Simulation summary

FeTe2 [P-3m1, #164] (double counting: fixed, bands: r2scan, kelvin: 600) was studied in r2SCAN+DMFT at 600 K with a fixed double counting, paramagnetic, where its paramagnet's gap by DMFT equals 0.0 eV, its paramagnet's largest lasting local moment along one axis by DMFT equals 0.87 μB and its largest instantaneous local moment along one axis by DMFT equals 1.81 μB. When FeTe2 (marcasite, Pnnm) is measured, the band gap is 0.92 eV (polycrystal, thermal gap, from data above 600 K).
Within r2SCAN+U, Cu3NiO6 [R-3, #148] is found to have a largest atomic moment of 1.32 μB, a magnetisation of 0.24 T, a size of the spin polarisation at Fermi level of 35 % and a lead of parallel spins over the best other order of -43 meV per magnetic atom.